Computed values

Pd6Pt2ZnCd3 (I4mm) was studied in r²SCAN, where its density of electronic states g(E) within roughly 0.4 eV on either side of the Fermi level equals 0.681 states/eV per atom, its Hill shear modulus equals 51.28 GPa, its isotropic Young's modulus in the Voigt–Reuss–Hill (VRH) scheme equals 139.0 GPa, its VRH Poisson's ratio equals 0.355, its speed of sound (longitudinal, polycrystalline) equals 4.258 km s⁻¹ and its polycrystalline transverse sound velocity equals 2.019 km s⁻¹. Within rMS-RPBEl, the (110) Pd₃Se₄ surface (C2/m) (t_film = 10.9 Å) is found to have a vacuum work function of 5.03 eV.